First-principles data

## monoclinic CdGa5Al5O16 (Cm)
PBEsol results
Voigt–Reuss–Hill shear modulus: 79.72 GPa
Hill Young's modulus EH: 209.2 GPa
ν_VRH: 0.312